First-principles data

Al10MoW (space group #149), neutral aluminum vacancy (V_Al) (site 5 of 5), 36-atom supercell | PBEsol | electronic density of states near the Fermi level (within about 0.4 eV): 0.282 states/eV per atom
PdLi2H4 (space group #139), neutral interstitial hydrogen (H_i), 28-site supercell, all Δμ = 0 relative to the elemental phases | rev-vdW-DF2 (remark: doubtful: it includes the strain energy of another functional's geometry) | formation energy: 1.2 eV
GaAl3Eu (space group #107) | PBE | cell volume per atom: 21 A^3/atom
B2 RuZr(110) surface, film thickness 13.7 Å | PBEsol | E_vac − EF: 4.2 eV